Calculated properties

crystal; symmetry; system; functional; remark; result
rearranged, initially bare monoclinic ZrO2(001) surface at an adsorbed HF coverage of 0.9 nm⁻²; -; reaction HF(g) → HF(surface, split or whole), surface area of 1.07 nm² per cell; RPBE//r²SCAN+rVV10; not checked against measurements; cumulative average reaction energy up to this coverage, starting from zero -2.01 eV
beta-Ga2O3; C2/m; defect pair of an oxygen-site vacancy and an oxygen-site vacancy, charge +1, spin 1/2, on the O site with 3 Ga at a mean 1.91 Å and the O site with 3 Ga at a mean 1.87 Å, about C1 symmetry, nucleus: Ga with 5 O at 1.90 to 2.03 Å, 3.57 Å from the atom with the most spin; HSE06 hybrid DFT; this charge is never the stable one; "⁶⁹Ga quadrupole coupling constant 30.0 MHz; electric field gradient asymmetry parameter 0.22; Voronoi spin population of the atom 0.095 electrons; site-projected net spin of s character (PAW sphere) 0.010 electrons; p-projected spin magnetization within the atom's PAW sphere 0.013 electrons; d-orbital spin population in the atom's PAW sphere 0.006 electrons"
amorphous-phase ZrSiO4; -; one N2 molecule; transition-state theory on rev-vdW-DF2 on r²SCAN+rVV10 geometries; "not checked against measurements; a learned potential made the glass; uncertain by an order of magnitude or more; a real film may be far more permeable; in some cells what the saddle joins is unconfirmed, or the barrier is only a lower bound for its path"; "log10 permeability in mol/(m s Pa) at 25 °C (dilute-gas limit, median of 5 cells) -56.0; log10 permeability in mol/(m s Pa) at 200 °C (dilute-gas limit, median of 5 cells) -41.2; log10 permeability in mol/(m s Pa) at 400 °C (dilute-gas limit, median of 5 cells) -33.6; log10 permeability in mol/(m s Pa) at 900 °C (dilute-gas limit, median of 5 cells) -25.8"
Ir(acac)(ads) + O(ads) → Ir(CH3C(O)CHC(CH2)O)(ads) + OH(ads) on Ir(100); -; acac: acetylacetonate; RPBE//rev-vdW-DF2; this method puts whole depositions too far uphill; ΔE of reaction with adsorbates at infinite separation -0.47 eV
amorphous multicomponent oxide with In, Ga and Zn cations in a mole ratio of 3:1:2; -; "Zn atom (bonded to 4 O; to 5 O without the defect; 2.66 Å from the defect) at an O vacancy with one H 4.0 Å away (charge -1; as H on metal; the missing O was bonded to 2 In and 2 Zn; the metals nearest to the vacant site are In at 1.3 Å, In at 1.7 Å, In at 2.8 Å, Zn at 3.8 Å and Ga at 3.8 Å)"; r2SCAN meta-GGA; "not checked against measurements; a learned potential made the glass; metals trap two of the electrons, and in HSE06 such forms are almost never as stable as charge +1; without the cell's charged background, about 0.2 eV higher per unit of positive charge; with the core hole its sign may differ"; "ΔEB(Zn 1s, initial state) with respect to the pristine-film Zn average 0.30 eV; Zn 1s binding energy shift without final-state effects, relative to the same atom in the absence of the defect 0.27 eV"
amorphous In-Ga-Zn oxide (In:Ga:Zn = 10:1:1); -; O atom (bonded to 4 In at 2.11 to 2.27 Å) (the lower in coupling of 2 such), defect-free, quenched sample 5; HSE06 on r²SCAN geometries; "such values missed their lab check; a learned potential made the glass"; ¹⁷O quadrupole coupling C_Q (eQV_zz/h) 1.58 MHz
the first transition state in the aqueous oxidation of the Si-Si bond of SiH(OH)2-SiH3 (a cluster model of silicon) by ClO⁻; -; "3 further explicit waters, etchant at 1 mol/L, multistep oxidation; at this point: Si-O forms"; B3LYP-D4/C-PCM; -; "length of the Si–Si bond to the leaving group 2.352 Å; imaginary frequency magnitude 68 cm-1; Si···O distance for the bond being formed 2.827 Å; attack angle relative to the bond to the leaving group 75 deg"
low quartz (SiO2); -; defect pair of silicon-site phosphorus and the hydrogen interstitial, spin state with total moment 0 μB for defect charge 0 and 1 μB for defect charge -1; DD-r²SCAN; "one charge is never the lowest (negative U); one vibration describes it poorly; from an extrapolated curve; such barriers missed their lab check, and real ones can be far lower"; "classical activation energy for electron capture at charge 0, from the CC diagram 0.40 eV; Marcus activation energy for electron capture by the defect in charge state 0 0.28 eV"
reaction Si2Cl6* → 2 SiCl3* on Si-terminated CoSi2(111) precovered with 3.4 acac per nm²; -; 1.49 nm² cell, acac: acetylacetonate; harmonic transition-state theory on optB88-vdW//rev-vdW-DF2; "the same calculation in rev-vdW-DF2 missed its lab check on clean surfaces' barriers; the layer has a lower arrangement that the search missed; counts from the reactant's rearranged layer; the top may be too high, as its layer is in a higher form than the reactant's; the barrier may be too low, as DFT didn't follow the whole path; may be too fast, as any rise to the separated fragments isn't counted"; log10 γ (reaction probability per gas-phase collision with the surface, no blocking by the layer, 300 °C) -5.2
bixbyite In2O3; Ia-3; Au on In's site, charge +1, spin 1/2, on the In site with 6 O at a mean 2.18 Å, about Ci symmetry, nucleus: In with 6 O at 2.12 to 2.28 Å, 3.38 Å from the atom with the most spin, mean of 2 alike; r²SCAN on HSE06 geometries; this charge is never the stable one; "quadrupolar coupling constant CQ of ¹¹⁵In 171 MHz; Voronoi spin population of the atom -0.002 electrons"
oxygen-vacancy–nitrogen complex near the interface of an amorphous Al2O3 film on amorphous InGa3Zn2O8; -; a-InGa3Zn2O8 side of interface 2, d = 0.8 Å; HISS; "one site in one model; shallow levels aren't counted; the passivant doesn't stay bonded at the defect; includes a wider rearrangement of the stack; a more oxidized form may be more stable"; most stable defect charge state with the Fermi energy at the amorphous InGa3Zn2O8 valence-band edge 5 e
excess carbon atom in a-Ru70Ta30; -; in one cell, at the most stable site, with nearby atoms Ru 2.07, Ru 2.09, Ru 2.14, Ru 2.19, Ta 2.31, Ta 2.35, Ta 2.43 Å away, without zero-point energy; r2SCAN meta-GGA; "not checked against measurements; a learned potential made the glass"; solution energy per atom at the lowest-energy site, referenced to diamond 0.09 eV
interstitial C near the SiO2 interfaces with the +c and −c polar faces of 4H-SiC (interface model 3); -; a-SiO2 on 4H-SiC(0001), Si face, interface 1, 4.8 Å into the SiO2, neighbours 1 O, 1 Si at q = +2, 1 O, 2 Si at q = -2; HSE06 hybrid DFT; "one site in one model; its depth differs with its charge"; "net spin magnetic moment in charge state -1 1 μB; minimum bond length at the C atom (C–O bond), charge state -1 1.318 Å; q_IAO(C), charge state -1 -0.51 e; Hirshfeld spin population of the most spin-polarized atom, C, charge state -1 0.45 μB"
GaN; -; defect pair of nitrogen-site arsenic and gallium-site beryllium, q = +1, point group Cs; RPBE at r²SCAN's lattice; "the structure may be metastable in r2SCAN; the structure changed as it relaxed"; average distance between the defect Be atom and 3 neighboring N atoms 1.693 Å
H interstitial in amorphous In-Ga-Sn-Zn-O with atomic ratio In:Ga:Sn:Zn = 2:1:1:2; -; -; HSE06 (relaxed in HSE06); "a learned potential made the glass; probably too shallow; leaves out levels buried in the valence band"; σ of the occupied KS level of H over sites, charge -1 0.18 eV
subsurface interstitial F under the Ni-terminated δ-Ni2Si(100) surface; -; axes b < a < c, 1.9 F atoms/nm², most stable site 2.15 to 4.3 Å deep; BEEF-vdW on rescaled rev-vdW-DF2 geometries; "the same calculation in rev-vdW-DF2 missed its lab check on pure metals; metastable, as a structure with a displaced host atom lies lower"; ΔE relative to on-surface F 4.31 eV